- CsCl-type RhIn in Pm-3m, +1.6% biaxial strain in the (110) plane: HISS lowest optical phonon at the zone centre (negative if imaginary) 156.2 cm⁻¹
- MgAg2GeSe4 in I-4, uniaxial [100] strain of +1.6%: DFT-HSE06 lowest optical phonon at the zone centre (negative if imaginary) 26.98 cm⁻¹
- In2Al2P3As in R3m, -1.5% biaxial strain in the (0001) plane: DFT-PBEsol lowest optical phonon at the zone centre (negative if imaginary) 37.68 cm⁻¹
- L12 TiPd3 in Pm-3m, +2% biaxial strain in the (001) plane, other dimensions held: MEAM (force field) lowest optical phonon at the zone centre (negative if imaginary) 116.5 cm⁻¹
- Na4H2O2BrCl in Pm, -2% uniaxial strain along [010]: CAM-B3LYP lowest optical phonon at the zone centre (negative if imaginary) 68.63 cm⁻¹
- ScCoFeGe2 in I-4m2: DFT-r2SCAN lowest optical phonon at the zone centre (negative if imaginary) 134.1 cm⁻¹
- delafossite PdCoO2 in R-3m: HISS lowest optical phonon at the zone centre (negative if imaginary) 176.9 cm⁻¹
- TiPtHg in P4/nmm: DFT-PBEsol lowest optical phonon at the zone centre (negative if imaginary) 49.05 cm⁻¹